Cu₂MgS₂Se₂Sn [C2] / GGA-PBEsol / formation energy from the elements -0.56 eV per atom